Simulation summary

shorted FeCAP made of (001)-oriented Pca21 HfO₂ and (111)-oriented, nitrogen-terminated ZrN electrodes, 8 cation planes thick, rock-salt ZrN strained to fit the film, abrupt single-domain model, polarization counted from cubic fluorite, at the interface that the polarization points toward
functional: r2SCAN+rVV10
remark: not checked against measurements; the electrode is strained by up to 6.9%; an electrode reconstructed
density of atomic contacts across the interface between film-side Hf and electrode-side Zr: 22.9 per nm²
minimum distance between Hf in the film and Zr in the electrode: 3.08 Å
average Hf–Zr contact length (Hf in the film, Zr in the electrode): 3.52 Å

(001)-oriented polar orthorhombic Hf₀.₅Zr₀.₅O₂ (space group Pca2_1) between short-circuited (0001)-oriented zirconium electrodes, 8 cation planes thick, ordered alloy, hcp Zr strained to fit the film, abrupt single-domain model, polarization counted from cubic fluorite, at the interface that the polarization points toward
functional: r2SCAN+rVV10
remark: not checked against measurements; the electrode is strained by up to 6.6%; an electrode reconstructed
density of atomic contacts across the interface between film-side Hf and electrode-side Zr: 16.4 per nm²
minimum distance between Hf in the film and Zr in the electrode: 3.09 Å
average Hf–Zr contact length (Hf in the film, Zr in the electrode): 3.43 Å